* SrTaP2O8 (C2/m), +2% biaxial strain in the (001) plane, other dimensions held: HSE06 electronic DOS in a window of about ±0.4 eV centered on the Fermi energy 0.168 states/eV per atom, strain energy Es 6.099 meV atom⁻¹, average of the two in-plane principal stresses (tension taken as positive) 3.390 GPa
* Mg2YSi2 (P4/mmm), -0.8% biaxial strain parallel to (001): PET-OMAD-S (machine-learned potential) strain energy Es 1.326 meV atom⁻¹, average of the two in-plane principal stresses (tension taken as positive) -1.363 GPa
* InGa4Sb5 (I-4): PET-OMAD-S (machine-learned potential) (remark: without LO-TO splitting) highest phonon wavenumber at q = 0 (without LO–TO splitting) 211 cm⁻¹
* CdHgZn6Se8 (P3m1): PBEsol (remark: doubtful) mean κ_lat (T = 300 K) 2.445 W/(m K), c-axis κ_lat at 300 K 1.141 W/(m K), average κL at 300 K (isotopically pure) 2.526 W/(m K)
* ZrAu2Zn (Fm-3m): LDA atomic volume 16.7 Å³/atom
* chalcopyrite ZnSiAs2 (I-42d), at 2 GPa: HSE06 calculated minimum direct band gap 1.748 eV; vs measured: ZnSiAs2 (chalcopyrite, I-42d) at ambient pressure: smallest direct gap = 2.12 eV (300 K, A transition, pseudodirect material)
* HgPbS (P3m1): PBEsol+D3(BJ) (remark: doubtful: it includes the strain energy of another functional's geometry) ΔEf -0.27 eV/atom
* CoIrAg (I4mm), in the unit cell of CoNiAg: LDA net magnetization 0.18 μB/atom